Simulation summary

Task: estimate the DFT-PBEsol result for BaCa$_7$Zn$_4$S$_{12}$ (Pm, monoclinic).
Answer: cell volume per atom 22 Å³ per atom

Q: What does HSE06@PBE give for GaAlAsSb (R3m, rhombohedral) (-0.8% biaxial strain in the (0001) plane)?
A: The calculated direct gap E$_g$,dir is 0.904 eV.

Q: What does DFT-PBE give for K$_3$P (potassium phosphide) (P6$_3$/mmc, hexagonal) (+1.8% shear strain between [1-100] and [0001])?
A: The mean NN distance is 3.310 Å, the distance from phosphorus to the closest atom in its first coordination shell is 3.300 Å and the maximum first-shell bond length around phosphorus is 3.765 Å.

Task: estimate the DFT-PBE result for GeSiO$_4$ (C2, monoclinic) (+1.2% uniaxial strain along [100]) (remark: doubtful).
Answer: hole conductivity effective mass (directional harmonic mean) 2.529 m₀

Task: estimate the DFT (LDA) result for zinc-blende aluminum phosphide.
Answer: low-frequency dielectric constant 10
In experiments on it, the static permittivity is 9.83.

Task: estimate the MACE-MPA-0+D3(BJ) (machine-learned potential) result for HfZrTiSiO8 (P2) (+2% biaxial strain in the (100) plane).
Answer: cell volume per atom 12 Å³ per atom

Task: estimate the DFT-PBEsol result for Ba$_2$LaPO$_6$ (Fm-3m, cubic).
Answer: cell volume per atom 14 Å³ per atom

Q: What does DFT-PBE give for a 2D sheet of GaS (gallium(II) sulfide)?
A: The mean NN distance is 2.358 Å, the thickness d from the bottommost to the topmost atom is 4.646 Å, the cell parameter a is 3.626 Å and the average S-site bond length (3 nearest neighbors) is 2.358 Å.